[DFT (r2SCAN)] C3 Ge5 (Cm, no. 8), -1% biaxial strain in the (001) plane: density of states within about 0.2 eV of the Fermi level = 0.110 states/eV per atom, energy relative to the unstrained cell = 2.012 meV/atom, mean in-plane stress, positive in tension = -2.226 GPa
[DFT (PBEsol)] As1 Cl1 Mg2 (P4/mmm, no. 123): density of states within about 0.2 eV of the Fermi level = 0.107 states/eV per atom, shear modulus (Hill average) = 34.92 GPa, Young's modulus (Hill average) = 86.61 GPa, elastic constant C11 = 89.53 GPa, elastic constant C12 = 35.72 GPa, elastic constant C13 = 26.48 GPa
[DFT (PBEsol)] Ge1 Rh3 Y2 (R3̄m, no. 166): density of states within about 0.2 eV of the Fermi level = 0.547 states/eV per atom, Drude plasma energy (mean over directions) = 4.326 eV, Drude plasma energy (in the basal plane) = 3.428 eV, Drude plasma energy (along c) = 5.712 eV, resistivity times mean free path, ρλ (mean over directions) = 12.99 10⁻¹⁶ Ω m², resistivity times mean free path, ρλ (in the basal plane) = 19.43 10⁻¹⁶ Ω m²
[AM05] CuAl2Se4 (I-42m): density of states within about 0.2 eV of the Fermi level = 0.538 states/eV per atom
[SCAN+rVV10] Zr2V3Cr (R-3m): density of states within about 0.2 eV of the Fermi level = 1.255 states/eV per atom
[r2SCAN+D3(BJ)] Hf3 Te2 (I4/mmm, no. 139): density of states within about 0.2 eV of the Fermi level = 0.429 states/eV per atom
[MS-PBEl] Ta3NbCr2 (P4/mmm): density of states within about 0.2 eV of the Fermi level = 1.027 states/eV per atom
[DFT (r2SCAN)] V3 W5 (Im3̄m, no. 229): density of states within about 0.2 eV of the Fermi level = 0.551 states/eV per atom
[SOGGA] F6 Hg1 Na1 Rb1 (P312, no. 149): density of states within about 0.2 eV of the Fermi level = 1.220 states/eV per atom
[DFT (PBEsol)] Cr2 Ga1 In1 O6 (Pm, no. 6), on the lattice of Mo2InGaO6: density of states within about 0.2 eV of the Fermi level = 0.336 states/eV per atom, spin polarisation near the Fermi level = 74.73 %, largest spin moment on one atom = 2.571 μB
[rVV10] Pt3TeSSe4 (P3m1), +2% biaxial strain in the (0001) plane, other dimensions held: density of states within about 0.2 eV of the Fermi level = 0.340 states/eV per atom, energy relative to the unstrained cell = 11.04 meV/atom, mean in-plane stress, positive in tension = 3.813 GPa
[DFT (LDA)] Ge1 Pb1 (P6₃mc, no. 186), on the lattice of SnGe: density of states within about 0.2 eV of the Fermi level = 0.067 states/eV per atom
[DFT (PBEsol)] LaCuSb (I41md), on the lattice of LaPtSb: density of states within about 0.2 eV of the Fermi level = 0.696 states/eV per atom, Drude plasma energy (mean over directions) = 2.558 eV, Drude plasma energy (in the basal plane) = 2.816 eV, Drude plasma energy (along c) = 1.942 eV, resistivity times mean free path, ρλ (mean over directions) = 23.35 10⁻¹⁶ Ω m², resistivity times mean free path, ρλ (in the basal plane) = 19.37 10⁻¹⁶ Ω m²
[hybrid DFT (HSE06)] Bi1 In1 (P4/nmm, no. 129): density of states within about 0.2 eV of the Fermi level = 0.113 states/eV per atom
[DFT (r2SCAN)] Pb1 Si3 (P4̄m2, no. 115), on the lattice of SnSi3: density of states within about 0.2 eV of the Fermi level = 0.041 states/eV per atom
[DFT (r2SCAN)] Li5Pd (P-62m), on the lattice of Mg5Pd: density of states within about 0.2 eV of the Fermi level = 0.331 states/eV per atom